Task: estimate the r2SCAN on HSE06 geometries result for Ge at a substitutional site neighboring Zn at a substitutional site (GeSi–ZnSi) in Si (charge +1, spin 3/2, about C3v symmetry, nucleus: Si with 4 Si at 2.36 Å, 6.01 Å from the atom with the most spin, mean of 3 alike) (remark: the ground state is unsure; probably depends on the cell's size; sensitive to the k-mesh; the isotropic part lacks core polarization).
Answer: isotropic ²⁹Si hyperfine parameter A_iso -4.20 MHz and ²⁹Si dipolar hyperfine coupling T (A∥ = a_iso + 2T) -1.47 MHz